Calculated properties

- VMo7 [P4/mmm], Ta substituting for V, 1 in 4: vdW-DF3-opt1 (remark: doubtful: it includes the strain energy of another functional's geometry) ΔE_sub 0.0 eV
- Ca3BSbO3 [#194], aluminum substituting for boron (Al_B), 1 out of 6: HSE06 ΔE_sub 1.1 eV
- Ca3PdAl3Ge2 [#157], gallium substituting for germanium (Ga_Ge), 1 out of 6: SG4 (remark: doubtful: it includes the strain energy of another functional's geometry) ΔE_sub 0.7 eV
- La2Cu2O5 [#55], hafnium substituting for copper (Hf_Cu), 1 out of 8: OFR2 (remark: doubtful: it includes the strain energy of another functional's geometry) ΔE_sub -6.4 eV
- Sr2Pt4AlSi3 [C222], Ba substituting for Sr, 1 in 6: PET-OMat-S (machine-learned potential) ΔE_sub 0.6 eV
- RhGeTe [#61], phosphorus substituting for tellurium (P_Te), 1 out of 8: AM05+SOC (remark: doubtful: it includes the strain energy of another functional's geometry) ΔE_sub 0.8 eV
- Ba3SiCl2 [#71], tellurium substituting for chlorine (Te_Cl), 1 out of 10: PET-MAD-S 1.6 (machine-learned potential) ΔE_sub 0.7 eV
- Li2Ag2TiS4 [#121], antimony substituting for titanium (Sb_Ti), 1 out of 4: HSE06 ΔE_sub 5.8 eV